First-principles data

Q: What does DD-RSH-CAM give for a substitutional Er impurity at the Mg site (ErMg) in MgAl2O4 spinel (space group Fd-3m, cubic)?
A: The distance from the Er atom to its nearest neighbour, O (charge +1) is 2.06 Å, the displacement of the Er atom from the lattice site (charge +1) is 0.00 Å, the distance from the Er atom to its nearest neighbour, O (charge -1) is 2.08 Å and the displacement of the Er atom from the lattice site (charge -1) is 0.13 Å.

Task: estimate the DD-RSH-CAM result for a substitutional Er impurity at the Ti site (ErTi) in tetragonal perovskite BaTiO3 (remark: the perfect host is probably unstable at 0 K; this charge state isn't settled).
Answer: distance from the Er atom to its nearest neighbour, O (charge +1) 2.14 Å, displacement of the Er atom from the lattice site (charge +1) 0.07 Å, distance from the Er atom to its nearest neighbour, O (charge 0) 2.18 Å, displacement of the Er atom from the lattice site (charge 0) 0.09 Å, distance from the Er atom to its nearest neighbour, O (charge -1) 2.18 Å and displacement of the Er atom from the lattice site (charge -1) 0.09 Å